DFT results

V₃SrNSe₄ (space group Amm2, orthorhombic) | r2SCAN | cell volume per atom 21.4 Å3/atom
Ag₂Fe₃HfAs₄ (space group P2₁/c, monoclinic) | r²SCAN+rVV10 | magnetization M 0.00 μ_B/atom
WMn₆O₁₂ (space group R3̄, rhombohedral) | r2SCAN | volumetric mass density 5.99 g/cc | formation energy with respect to competing phases 67 meV per atom | cohesive energy Ec 5.31 eV/atom
BeSiO₃ (space group R3̄, rhombohedral), (0001) surface | r2SCAN | surface energy per unit area 0.20 J m-2